DFT results

[ωB97M-V/SMD//B3LYP-D4 with no outer waters] aqueous C6H11N3O2²⁺, singlet, protonated at amine N, carboxyl O and ring N ×2; ligand, in any protonation state: L-histidinate: IAO partial charge of the most negatively charged donor atom = -0.57 e, charge of the most positive hydrogen atom in the intrinsic atomic orbital basis = 0.445 e
[ωB97M-V/SMD//B3LYP-D4 with no outer waters] aqueous C7H5N2⁻, singlet; ligand, in any protonation state: benzimidazole: IAO partial charge of the most negatively charged donor atom = -0.59 e